Computed values

Task: estimate the r2SCAN result for a neutral Pb interstitial in PbSiC2 (space group P-4m2) (32-atom cell, from the pure elements) (remark: doubtful: it includes the strain energy of another functional's geometry).
Answer: E_form 7.49 eV